Computed values

Crystal, System, Method, Remark, Electron work function (EWF) with adsorbate [eV]
pristine copper (111) substrate, "intact adsorbed InCp, coverage 1.14 per nm²", r2SCAN on r2SCAN+rVV10 geometries, -, 4.06
"O-covered Ir(111) (0.25 ML, fcc sites, 2×2)", "adsorbed atomic Br, coverage 0.98 per nm²", r2SCAN on r2SCAN+rVV10 geometries, -, 5.93
bare CoSi₂(111) slab whose topmost trilayer is Si–Co–Si, "intact adsorbed WCl5, coverage 0.91 per nm²", r2SCAN on r2SCAN+rVV10 geometries, "may be in another magnetic state; at best metastable, as a reacted form is lower", 5.57